Simulation summary

Calculations on tetragonal Sr2IrGa7 (space group P-4m2) with r²SCAN yield a mean Bader basin volume (Sr) of 18.6 Å³, a mean Bader basin volume (Ir) of 26.0 Å³ and a mean Bader basin volume (Ga) of 19.7 Å³.
Calculations on hexagonal lanthanum (La) (space group P6/mmm) with r²SCAN yield a mean Bader basin volume (La) of 37.3 Å³.
With r²SCAN, we obtain for Hf3SnN2 (space group P63/mmc) a mean Bader basin volume (Hf) of 13.4 Å³, a mean Bader basin volume (Sn) of 24.9 Å³ and a mean Bader basin volume (N) of 12.0 Å³.
Calculations on Co3Pd (space group I4/mmm) with r²SCAN yield a mean Bader basin volume (Co) of 11.0 Å³ and a mean Bader basin volume (Pd) of 15.2 Å³.